DFT results

When Mg-substituted rocksalt CaO (2 Mg_Ca per 16-f.u. cell) (single SQS, relaxed to zero stress) is calculated with DFT-LDA (remark: not checked against measurements), the ΔE with respect to 0.875 CaO (rock salt) + 0.125 MgO (rock salt) is 78.5 meV per formula unit.